crystal; space group; method; result; measured
Hf2ON2; P1; HSE06; formation energy per atom -2.32 eV per atom; -
zinc-blende AlAs; F-43m; r2SCAN; "r2SCAN phonon thermal conductivity in the a direction at 300 K from Boltzmann transport theory 102.14 W/(m·K); lattice contribution to the thermal conductivity along b at 300 K (Boltzmann transport, r2SCAN meta-GGA) 102.14 W/(m·K); lattice contribution to the c-axis thermal conductivity at 300 K from Boltzmann transport theory at the r2SCAN level 102.14 W/(m·K); thermal-conductivity-weighted median phonon mean free path at 300 K from r2SCAN BTE calculations 413.7 nm; isotopically pure average lattice thermal conductivity at 300 K (r2SCAN, BTE) 102.14 W/(m·K); Γ_4ph/Γ_total of heat-carrying phonons at 300 K (r2SCAN, BTE) 17.8 %"; thermal conductivity = 84 W/(m K) (bulk, approximate value), thermal conductivity = 91 W/(m K) (zincblende, 298 K)